| formula | case | functional | remark | change in n-type Schottky barrier height (doped − undoped) [eV] |
|---|---|---|---|---|
| Pt dopant on the interfacial Co site of the CoSi2(001)/Si0.5Ge0.5(001) contact | incorporated dose: 1.62x10^14 at/cm2 | HSE | an idealized interface; the same calculation in r2SCAN failed its lab check | -0.15 |